DFT results

We ran r²SCAN on a Ga atom (bonded to 4 O; 3.35 Å from the defect) at an O vacancy (charge +2; the missing O was bonded to 1 Ga and 2 Zn; nearest metals Zn at 2.3 Å, Zn at 3.0 Å, Ga at 3.4 Å, Zn at 3.5 Å and Ga at 3.6 Å) in am-InGaZnO4 (remark: such values missed their lab check; a learned potential made the glass; includes a lasting rearrangement of the glass) and found that its quadrupole interaction constant C_Q of the ⁷¹Ga nucleus is 8.4 MHz and its quadrupole asymmetry parameter η is 0.88.
We ran PBEsol on fcc rhodium bicrystal with a Σ3 [1-10] asymmetric tilt boundary joining (33-1) and (1 1 13) planes (remark: the same calculation in r2SCAN missed its lab check) and found that its grain-boundary energy, γGB is 1.207 J m⁻².
When Ru(CH2CHCH2)2(cod) adsorbed on Ru(0001) (cod: 1,5-cyclooctadiene) is calculated with detailed balance with unit sticking on rev-vdW-DF2 (remark: this method missed its lab check on binding energies), the log10 of the desorption rate constant in s⁻¹ at 200 °C is 1.4, the log10 of the desorption rate constant in s⁻¹ at 300 °C is 4.2 and the log10 of the desorption rate constant in s⁻¹ at 400 °C is 6.1.
When Sc substituting for Al paired with O substituting for N at the 180° domain wall on (21-30) in wurtzite AlN (IDB* inversion domain boundary, kinks every 2½ unit cells, wall step by motion of these kinks, defect charge +1, positions (0.333, 0.667, 0) and (0.333, 0.667, -0.5) in units of the nonpolar parent's lattice vectors, 1 defect per 82 Å² of wall) is calculated with HSE06 on r2SCAN+rVV10 geometries (remark: not checked against measurements; uncorrected for its images' field, which can attract the wall), the defect binding energy at the domain wall, where positive values favor binding is 0.100 eV and the magnitude of the energy change of the defect from one domain to the other is 0.289 eV.
When the reaction Cl* + H* → HCl (ligand's removal by adsorbed hydrogen; following HCl → Cl* + H*) on bare Mo(110) (1.12 nm² cell) is calculated with RPBE//r2SCAN+rVV10 (remark: not checked against measurements; no saddle was found), the activation energy barrier (Ea) is 2.19 eV.
When planar-constrained hexagonal h-Al0.67Sc0.33N with 4.17% of the cations replaced by Gd (σ = 0, single SQS configuration, Al30Sc16Gd2N48) is calculated with PBEsol (remark: not checked against measurements), the energy relative to the wurtzite phase is 61.1 meV per formula unit.
We ran harmonic transition-state theory on rev-vdW-DF2 on the dissociation step CH2NH2(a) → CH2(a) + NH2(a) on the Si-terminated (10-11) slab of hexagonal MoSi2 (remark: this method missed its lab check on barriers) and found that its common logarithm of the rate constant of the back reaction in s⁻¹ per site, at 300 °C and unit coverages is -6.4.
When the reaction Ru(tmm)(CO)3 → Ru(tmm)(CO)2* + CO (Ru(tmm)(CO)3 = tricarbonyl(trimethylenemethane)ruthenium) on amorphous TiO2 with 4.1 OH/nm² (surface cell area 1.46 nm²) is calculated with r2SCAN+rVV10 (remark: not checked against measurements; one patch of a glass that a learned potential made), the E(adsorbed products) − E(separated reactants) is 0.56 eV, the reaction energy including product desorption, relative to the separated reactants is 0.86 eV, the annealed-surface reaction energy, separated reactants to separated products is 0.73 eV and the byproduct desorption energy, E_des is 0.29 eV.